At the r2SCAN+rVV10 level, the etch step (*C)2(*CF)CF + HF(g) → (*C)(*CF)CF2 + *CH (HF breaking the C-C back bond) on diamond(100)-(2×1) with each dimer atom capped by one F (1.01 nm² surface cell) (remark: its k-points omit Γ, so the gap may be too wide) shows a pre-reaction highest occupied energy level of the slab with respect to vacuum of -8.62 eV and an energy of the lowest unoccupied state of the initial slab, referenced to vacuum of -4.48 eV.
At the r2SCAN+rVV10 level, the reaction O-H* + O-V(NMe2)3* → (O)2V(NMe2)2* + HNMe2 (later ligand exchange; following O-H* + V(NMe2)4 → O-V(NMe2)3* + HNMe2; the grafted V is bonded to one O of the surface) on amorphous SiO2 with 4.1 OH per nm² (1.45 nm² cell) (remark: this method missed its lab check on barriers; a higher saddle may lie on the way; one patch of a glass that a learned potential made) shows an activation energy of 0.51 eV, a ΔE‡_rev (adsorbed products) of 0.56 eV and an overall energy barrier including desorption (largest rise from any state to a later one) of 0.74 eV.
At the r2SCAN-D4/SMD//B3LYP-D4 level, the acid hydrolysis of the Si–Si bond in the silicon cluster model SiH₂F-SiH₃ by H₃O⁺ in aqueous solution (with 3 extra explicit water molecules and 1 M etchant, via an associative route) (remark: this method missed its lab check; probably too high, as the hydronium must stay beside the bond) shows a Gibbs free energy barrier at 25 °C (largest rise from the reactants or any preceding minimum) of 144.2 kJ/mol and a decadic logarithm of the Eyring–Polanyi rate per bond in s⁻¹ at 25 °C with etchant at 1 mol dm⁻³ of -12.5.
At the r2SCAN level, Ta substituting for Al at the (211) twin boundary in θ-CuAl2 (substituting for Al 1.1 Å from the boundary plane, one solute atom per 0.74 nm²) (remark: not checked against measurements) shows an energy of the segregated solute minus that of the solute on a substitutional site in bulk CuAl₂ of -0.65 eV.
According to r2SCAN + one-dimensional multiphonon theory with HSE06 coupling, Os on the Ti site (Os_Ti) in antiferrodistortive strontium titanium trioxide (total spin moment of 2 μB in the +2 charge state and 3 μB in the +1 charge state) (remark: the carrier changes its orbital on the way; depends on the cell's size; may include a distortion of the host itself; other routes probably dominate; such values missed their lab check badly, and real capture can be far faster) has a direct NMP electron capture cross section, 300 K, charge state +2 of 4.2e-17 cm².
According to r2SCAN, a H–Cl defect pair (Hᵢ–Cl_Te) in zinc-blende ZnTe (charge 0, C2v symmetry, local vibrational mode: the 3rd highest of 4, a bend or wag of H across its bonds to Zn and Zn) has a harmonic wavenumber of 563 cm^-1, a harmonic vibrational frequency (64-site supercell, single k-point) of 559 cm^-1 and a wavenumber ν̃ in the harmonic approximation for ²H on the defect's H site of 400 cm^-1.
At the RPBE on rescaled r2SCAN geometries level, (111) cleavage through a layer of substitutional Y on Rh sites in cubic elemental rhodium (Rh) [#225] (4.0 Y atoms/nm² (1 per 4 primitive surface cells), charge-neutral supercell, cleaved between atomic layers 2.19 Å apart) (remark: the same calculation in r2SCAN missed its lab check; may be of another magnetic state) shows a relaxed ΔW_sep per Y atom (bulk-to-surface E_seg, negative if embrittling) of -1.15 eV and a relative shift of the relaxed separation work from the pure-crystal value of -19.6 %.
According to r2SCAN, tungsten on the gallium site near the interface of a-HfO₂ on a-InGa₃Zn₂O₈ (0.9 Å into the amorphous InGa3Zn2O8 from interface 2, at a site bonded to 4 O, Fermi level at the VBM of amorphous InGa3Zn2O8, against bcc W and α-Ga) (remark: one site in one model; includes a wider rearrangement of the stack; not converged with the cell's size; not checked against measurements) has an E_form(q = +3) of -4.56 eV.
At the rev-vdW-DF2 level, SiH3CH3 adsorbed on Si-terminated tetragonal WSi2(112) precovered with 9.6 CO per nm² (1.24 nm² cell) (remark: this method missed its lab check on clean surfaces; the surface itself rearranges; the layer rearranges into a lower form than its reference; the layer has a lower arrangement that the search missed; the search may have missed a lower arrangement of the layer; may include a further rebuilding of the surface; the layer is metastable) shows an adsorbate binding energy (negative = attractive) of -0.38 eV and an adsorption energy penalty vs. the clean surface (positive = weaker binding) of -0.07 eV.
According to r2SCAN, an O atom (bonded to 1 Ga and 3 Zn; 3.13 Å from the defect) at an O vacancy holding two H (charge +2; as one H on metal and a hydroxyl; the missing O was bonded to 2 Ga and 1 Zn; nearest metals Ga at 1.7 Å, Ga at 1.9 Å, Zn at 2.3 Å, Zn at 2.7 Å and Ga at 3.4 Å) in amorphous Ga-Zn mixed oxide with a molar Ga-to-Zn ratio of 1:1 (remark: such values missed their lab check; a learned potential made the glass) has a ¹⁷O quadrupolar coupling constant C_Q of 1.94 MHz and a quadrupole asymmetry parameter η of 0.78.
According to r2SCAN, a Ga atom (bonded to 4 O; 2.96 Å from the defect) at an O vacancy holding one H (charge -1; as H on metal; the missing O was bonded to 1 In and 2 Zn; nearest metals Zn at 1.8 Å, In at 1.9 Å, Zn at 1.9 Å, In at 3.1 Å and Ga at 3.5 Å) in amorphous In-Ga-Zn-O (In:Ga:Zn = 3:1:2) (remark: not checked against measurements; a learned potential made the glass; it may ionize in a larger cell; metals trap two of the electrons, and in HSE06 such forms are almost never as stable as charge +1; without the cell's charged background, about 0.2 eV higher per unit of positive charge; with the core hole its sign may differ) has a Ga 1s BE shift (initial state only) vs. mean Ga BE of the defect-free film of 0.26 eV and an initial-state Ga 1s core-level binding energy shift relative to the same atom in the defect-free structure of -0.15 eV.
At the r2SCAN+rVV10 level, a vacuum-separated ZrO₂ (1̄11) slab containing 6 cation layers and constructed from the monoclinic structure (space group P21/c) (with 2 H2O taken up on each face, doped with 1 Al for Zr and 1 interstitial H per 44 Å² cell, dopants in the second cation layer) (remark: not checked against measurements) shows an average ECN of Al of 6.0, a mean Al bond distance of 1.950 Å, an average atoms-in-molecules (AIM) charge on aluminum of 2.53 e, a shortest Al–H distance of 2.13 Å and a mean change in the vectors of bonds distant from the dopant sites of 0.01 Å.
At the HSE06 level, Bi on the Ti site (Bi_Ti) in anatase titanium(IV) oxide [#141] (total spin moment of 0 μB in the +1 charge state and 1 μB in the 0 charge state) (remark: one charge is never the lowest (negative U); such energies were too low in their lab check) shows a vertical electron photoionization energy of the defect in charge state 0 of 1.79 eV.
At the HSE06 ΔSCF on r2SCAN geometries level, a Zn atom (neighbours O at 1.91, 1.96 and 2.02 Å; H at 1.67 Å; nearest metal Zn at 2.88 Å; 1.67 Å from the defect) at an O vacancy with one H 2.4 Å away (charge -1; as H on metal; the missing O was bonded to 2 In, 1 Ga and 1 Zn; the metals nearest to the vacant site are In at 1.7 Å, Ga at 1.9 Å, Zn at 2.3 Å, In at 2.6 Å and Zn at 3.4 Å) in amorphous In-Ga-Zn oxide (In:Ga:Zn = 1:3:6) (remark: not checked against measurements; a learned potential made the glass; it may ionize in a larger cell; metals trap two of the electrons, and in HSE06 such forms are almost never as stable as charge +1; without the cell's charged background, about 0.2 eV higher per unit of positive charge) shows a Zn 2p core-level shift (CLS) from the mean Zn binding energy in the pristine film of -0.20 eV.
According to transition-state theory on rev-vdW-DF2//r2SCAN+rVV10, the ligand transfer Cl* + Al(CH3)3 → CH3* + AlCl(CH3)2, which hands CH3 to a top La atom (originally bonded to 8 Cl) on LaCl₃(101̄0) surface (1.96 nm² surface cell) (remark: r2SCAN+rVV10 missed its lab check on barriers; a lower path may exist; the products lie above the transition state) has a log10(rate/s⁻¹) per free site, from the gas at 1 Torr and 150 °C of -9.0, a log10(rate/s⁻¹) per free site, from the gas at 1 Torr and 250 °C of -7.5, a log10(rate/s⁻¹) per free site, from the gas at 1 Torr and 350 °C of -6.5, a log10 k_ads→TS (s⁻¹) at 150 °C, adsorbed state as reactant of -4.7, a log10 k_ads→TS (s⁻¹) at 250 °C, adsorbed state as reactant of -1.5 and a log10 k_ads→TS (s⁻¹) at 350 °C, adsorbed state as reactant of 0.7.
At the r2SCAN+rVV10//rev-vdW-DF2 level, the reaction Ni(tmeda)Cl2(g) + 3 SiH3N(CH3)2(g) → NiSi2(s) + tmeda(g) + 3 CH3NCH2(g) + SiCl2(g) + 6 H2(g) (tmeda: tetramethylethylenediamine) (remark: this method missed its lab check, putting depositions too far uphill) shows a reaction energy without zero-point or thermal corrections of 4.97 eV, a ΔG_rxn (200 °C, each gas at 1 bar) of -0.28 eV, a ΔG_rxn (300 °C, each gas at 1 bar) of -1.20 eV and a ΔG_rxn (400 °C, each gas at 1 bar) of -2.12 eV.
According to LAK on r2SCAN geometries, CdTe (F-43m) at a substitutional Al doping level of 2.3×10²⁰ cm⁻³ (Cd-site dopant fraction x = 1.56%) (neutral dopants in a periodic supercell, lattice constants fixed at the undoped r2SCAN+rVV10 values, without SOC) (remark: not checked against measurements) has a rigid-band Fermi level above the CBM of the pristine host at the same electron density of 0.747 eV and a density of states at the Fermi energy for a rigid-band model of the pristine host with equal electron density of 7.1e+20 per eV per cm³.
At the PBEsol on HSE06 geometries level, As on Ga's site in zinc-blende GaP [F-43m] (charge -1, spin 1/2, about C3v symmetry, nucleus: P with 3 Ga at 2.32 Å, 3.17 Å from the atom with the most spin) (remark: a mean over unlike nuclei or directions) shows a Voronoi spin population of the atom of 0.035 electrons.
At the optB88-vdW//rev-vdW-DF2 level, the reaction Co(EtCp)2(g) + 2 SiH3CH3(g) → CoSi2(s) + 2 cyclo[C(CHCH3)CHCHCHCH](g) + 2/7 cyclo[C(CCH2)CHCHCHCH](g) + 43/7 H2(g) (remark: this method missed its lab check, putting depositions too far uphill) shows a reaction energy without zero-point or thermal corrections of 2.87 eV, a ΔG_rxn (200 °C, each gas at 1 bar) of -1.00 eV, a ΔG_rxn (300 °C, each gas at 1 bar) of -1.65 eV and a ΔG_rxn (400 °C, each gas at 1 bar) of -2.31 eV.
According to r2SCAN+rVV10 on rescaled rev-vdW-DF2 geometries, one substitutional Ni at a first-layer Si site on Si/Ti-terminated TiSi₂(131) (C54 structure) (a < b < c setting, Ni relaxes off-site) (remark: the same calculation in rev-vdW-DF2 missed its lab check on pure metals) has a substitutional formation energy referenced to ferromagnetic solid Ni and to solid Si of 0.83 eV and an E_seg (vs. equivalent site 4.6 Å deep, negative when this site is preferred) of -0.42 eV.
According to RPBE, P replacing Si at the coincidence heterointerface of the tetragonal polymorph of WSi₂, (110) face, and the Ta-terminated (0001) face of WC-prototype TaN (0.71 nm² of interface per solute atom, surface cell ratio 4:9, relative rotation 0.2°, residual TaN strain 3.1% / 2.3%) (remark: the same calculation in r2SCAN missed its lab check; an idealized interface, with no sites tried inside the TaN; the conductor would break within itself first) has a Rice-Wang change in work of separation per solute atom, solute on the TaN fracture surface (negative if embrittling) of -1.44 eV.
At the r2SCAN with semicore states level, an O atom (bonded to 2 In, 1 Ga and 1 Zn at 1.89 to 2.30 Å) in amorphous In-Ga-Zn-O (In:Ga:Zn = 2:1:3) (quenched sample no. 6, free of defects) (remark: such values missed their lab check; a learned potential made the glass) shows a ¹⁷O quadrupolar coupling constant C_Q of -2.00 MHz.
According to r2SCAN-D4//ωB97X-D3(BJ), the gas-phase addition MoO2(acac)2 + NH3 → Mo(NH2O)(acac)2(OH) (acac: acetylacetonate) (remark: not checked against measurements; DFT didn't confirm the whole path; part of the path wasn't followed, so the barrier may be higher) has an enthalpy of the singlet transition state for step 1 of 2 relative to the separated reactants at 298 K of 252.9 kJ/mol.
At the r2SCAN + T-matrix and Boltzmann transport level, Na on Al's site in AlSb [F-43m] (charge -2, no free-carrier scattering) (remark: this method missed its lab check on dopants that give free carriers; the defect's scattering is probably a little low) shows a 300 K lattice thermal conductivity at a defect density of 1E17 cm-3 of 62.3 W/(m·K), a lattice thermal conductivity (LTC) with 1 × 10^18 defects/cm^3 at room temperature of 58.7 W/(m·K), a lattice thermal conductivity at room temperature for a defect concentration of 1 × 10¹⁹ cm⁻³ of 42.6 W/(m·K), a κph (T = 300 K, N_def = 1 × 10²⁰ cm⁻³) of 17.0 W/(m·K) and a κph (T = 300 K, n_def = 1 × 10²¹ cm⁻³) of 5.51 W/(m·K).
According to HSE06, a silicon vacancy near the interface of HfO₂/SiO₂ on Si₀.₇₅Ge₀.₂₅(001) coherently strained to Si (1.6 Å into Si₀.₇₅Ge₀.₂₅ from interface 4, lower (001) face of Si₀.₇₅Ge₀.₂₅ against SiO₂, site bonded to 4 Si) (remark: one site in one model; one charge is only metastable; includes a wider rearrangement of the stack; this method missed its lab check) has a vertical charge transition level above the Si₀.₇₅Ge₀.₂₅ VBM (charge -1 → -2) of 1.06 eV, a structural relaxation energy after vertical charging, q = -1 to q = -2 of 0.14 eV, a vertical charge transition level above the Si₀.₇₅Ge₀.₂₅ VBM (charge -2 → -1) of 0.72 eV, a structural relaxation energy after vertical charging, q = -2 to q = -1 of 0.21 eV and a mass-weighted atomic displacement on charge capture or emission, ΔQ (-1/-2) of 3.1 amu^½ Å.
According to HSE06 on r2SCAN+rVV10 geometries, zinc blende GaN with Zn on 8.33% of the cation sites and Ge on 8.33% of the cation sites (stress-free, one quasi-random Ga40Zn4Ge4N48 cell) (remark: not checked against measurements) has a total energy difference with respect to the wurtzite phase of -2.3 meV per formula unit.
At the r2SCAN level, H in an interstitial position (Hᵢ) in cubic gallium(III) antimonide (charge +1, C3v symmetry, local vibrational mode: the 2nd highest of 2, a bend or wag of H across its bonds to Sb and Ga, 2-fold degenerate) (remark: less sure, as it changed much with one k-point) shows a mode kinetic energy fraction on the defect H of 0.93.
According to TASK on r2SCAN geometries, orthorhombic Pmc2₁ MgZnO₂ with Si at 1.3×10²¹ cm⁻³ on 6.25% of Zn sites (ordered alloy, neutral dopants in a periodic supercell, undoped r2SCAN lattice parameters, without SOC) (remark: not checked against measurements) has a Fermi level position above the CBM (pristine host, same electron density, compensating jellium) of 1.512 eV.
According to optB88-vdW, trigonal stannic sulfide (SnS₂) [#164] (1T, (0001)[1̄100] shear deformation, relaxed-stress conditions for all other components) (remark: the same calculation in r2SCAN+rVV10 missed its lab check; the indices depend on the axes' setting, which may be turned 180° about c from the usual one) has a theoretical shear strength at the first true-stress peak of 1.01 GPa.
At the HSE06 on r2SCAN geometries level, a Ga atom (bonded to 4 O; 3.97 Å from the defect) at interstitial H (charge -1; as a hydroxyl; nearest metals Ga at 2.4 Å, Zn at 2.5 Å, Zn at 3.1 Å, Ga at 3.1 Å and Zn at 3.2 Å) in amorphous Ga-Zn mixed oxide with a molar Ga-to-Zn ratio of 2:1 (remark: such values missed their lab check; a learned potential made the glass; it may ionize in a larger cell; metals trap two of the electrons) shows a ⁷¹Ga NMR quadrupolar coupling parameter C_Q of 21.0 MHz.
According to HISS, substitutional Ga on an As site near the Al₂O₃/GaAs(001) interface with As-terminated GaAs (6.5 Å into the GaAs from interface 2, the lower As-terminated (001) face of GaAs against Al2O3, at a site bonded to 4 Ga) (remark: one site in one model; not converged with the cell's size; the same calculation in HSE06 missed its lab check) has a trap energy ET − EV for the +1/0 transition, with respect to the GaAs valence band of 0.08 eV and a trap energy ET − EV for the 0/-1 transition, with respect to the GaAs valence band of 0.59 eV.
At the RPBE on r2SCAN geometries level, Ca diffusion via vacancies in cubic elemental tantalum (Ta) [#229] (occupying the Ta lattice site, associated with a missing Ta atom) (remark: not checked against measurements) shows a 3D migration barrier of 0.92 eV and an E_saddle,max (solute hops) − E_min (solute–vacancy pair) of 0.12 eV.